At the r2SCAN+rVV10 level, a wurtzite AlN (0001) slab model (space group P63mc, 6 cation layers, no substrate) (2×2 cell, with 4 × (Cl⁻ added on the positive face and H⁺ added on the negative face) per 33 Å² cell) (remark: not checked against measurements) shows a mean bond distance to the cations for 3-coordinate NH on the negatively polarised face of 1.90 angstrom and an average Bader charge qB of NH bridging 3 cations on the negatively polarised face of -1.73 e. According to r2SCAN, Y-doped wurtzite AlN with Y on 50% of cation sites (stress-free, one quasi-random Al24Y24N48 cell) (remark: the same calculation in r2SCAN+rVV10 missed its lab check) has a square of the thickness-mode electromechanical coupling factor kt of 20.7 %.